Computed values

zinc blende indium monoantimonide [#216], substitutional Bi impurity at the In site by DFT-HSE06 (remark: a further charge may be stable; this method missed its lab check) -> lowest stable charge 0.00 e
yttrium aluminum garnet (Y3Al5O12), substitutional Se impurity at the O site by DFT-HSE06 (remark: a further charge may be stable) -> lowest stable charge 0.00 e
alpha-aluminum(III) oxide [#167], substitutional Pt impurity at the Al site by r2SCAN with HSE06 band edges (remark: a further charge may be stable) -> lowest stable charge -5 e
GaAl3P4 [#215], substitutional Re impurity at the Ga site, atomically ordered alloy by DFT-HSE06 -> lowest stable charge -1 e